DFT results

HSE06 run on wurtzite gallium nitride (P63mc), N_i center, charge +1, spin 1, about Cs symmetry, nucleus: Ga with 4 N at 1.96 Å, 2.91 Å from the atom with the most spin (remark: the isotropic part lacks core polarization) finished: Fermi contact term for ⁶⁹Ga = -8.88 MHz, ⁶⁹Ga anisotropic hyperfine parameter b (A∥ = a + 2b) = 0.66 MHz